DFT results

r2SCAN on r2SCAN+rVV10 geometries gives a C atom (bonded to 3 H and C; one of 4 alike) of intact adsorbed Ti(OEt)4 on α-cristobalite SiO2(101) slab with single (Q3) silanols at a coverage of 4.9 nm⁻² (surface coverage 0.61 nm⁻²) a Bader effective charge of carbon in the ground state of 0.09 e, a final-state partial charge on C from Bader analysis, including the charge of the core hole of -1.09 e, a core-hole-induced increase in the adsorbate's Bader electron count (overestimates CT) of 0.05 and an initial-state ΔBE(C 1s) range across like atoms (max − min) of 0.09 eV.